Calculated properties

[r2SCAN+D4] TaI₃Br₂ (Pmmn): magnetic moment per atom = 0.00 μB/atom
[r2SCAN+U] NaFeVO₄ (Pc): magnetic moment per atom = 0.00 μB/atom
[r2SCAN meta-GGA] UAlSi (I4̄m2) (remark: the magnetic order is undecided): magnetic moment per atom = 0.01 μB/atom
[r2SCAN+U] HgCr₂O₄ (Fd3̄m): magnetic moment per atom = 0.86 μB/atom
[r2SCAN+U] Rb₁₀Li₄Fe₅O₂₀ (Cmc2₁) (remark: the magnetic order is undecided): magnetic moment per atom = 0.26 μB/atom
[r2SCAN+rVV10] Cs2KInBr6 (Fm-3m): magnetic moment per atom = 0.00 μB/atom
[r2SCAN meta-GGA] Eu₃TlC (Pm3̄m): magnetic moment per atom = 0.00 μB/atom
[r2SCAN meta-GGA] FeCo₃AlSi (P3m1): magnetic moment per atom = 1.00 μB/atom
[r2SCAN+rVV10] Na2CuBe3P3 (P-6m2): magnetic moment per atom = 0.00 μB/atom
[r2SCAN meta-GGA] Mg4SnTe2 (P3m1): magnetic moment per atom = 0.00 μB/atom
[r2SCAN+U] TlPd2MoF6 (Fm-3m): magnetic moment per atom = 0.50 μB/atom
[GGA-PBE] BaAlSi (P-6m2): magnetic moment per atom = 0.00 μB/atom
[GGA-PBE] Ta₄W₃C₄ (I4/mmm): magnetic moment per atom = 0.00 μB/atom
[r2SCAN meta-GGA] CaCdF₄ (R3̄m): magnetic moment per atom = 0.00 μB/atom
[r2SCAN meta-GGA] Li₃Ir₂Si₆ (P3m1): magnetic moment per atom = 0.00 μB/atom
[optB86b-vdW] PdSi₂S₅ (Amm2): magnetic moment per atom = 0.00 μB/atom